First-principles data

Compound	Space group	System	Functional	Remark	Result
hexagonal Zr₃Ir₂RhIn₃	P6̄2m, no. 189	-	HSE	-	V/N 18.6 Å³/atom
Mo3N2	R-3m	(10-11) surface, 7.3 Å film	SevenNet-0 (machine-learned potential)	-	surface energy γ 1.64 J/m^2
(112̄0) trigonal K₂PdNiH₆ surface	P3̄m1, no. 164	11.2 Å thick film	HSE	-	density of states N(E) averaged over approximately EF ± 0.2 eV 0.057 states/eV per atom
Ti4GaGeN2	P-6m2	-	r²SCAN	-	density of states N(E) averaged over approximately EF ± 0.2 eV 0.466 states/eV per atom
orthorhombic UNi₃Pt₂	Imm2, no. 44	-	HISS	doubtful: the cells may be in different spin or electronic states, so their differences needn't come from the stated change	density of states N(E) averaged over approximately EF ± 0.4 eV 0.648 states/eV per atom
Ge2Si	Cm	neutral Ge vacancy (site 4 of 8), 72-atom cell, Ge-rich	r2SCAN+rVV10	doubtful	formation energy E_f 2.91 eV
orthorhombic Pt₂Co₃Cu₃	C222, no. 21	-	MACE-MPA-0 (machine-learned potential)	-	V/N 12.6 Å³/atom
WSe₂	-	Sb_W center in a sheet, 1 of 12 replaced	LDA	-	work function φ 5.37 eV